Formula & Symmetry & Case & Theory & Result \\
\hline
D022 Al3V & - & under biaxial strain of +2% in the (110) plane & hybrid DFT (HSE06) & computed band gap 0.00 eV \\
Pd2SbY & Fm-3m & - & DFT (r2SCAN) & volume 19.4 Å³ per atom \\